Computed values

With HSE06 hybrid DFT, we obtain for Sn on Ga's site next to a vacancy of Ga in wurtzite GaN (P63mc) (charge -1, spin 1/2, about C1 symmetry) a total spin population on the Ga atoms of -0.01 electrons, a total spin population on the N atoms of 1.01 electrons and a total spin population on the Sn atoms of 0.00 electrons.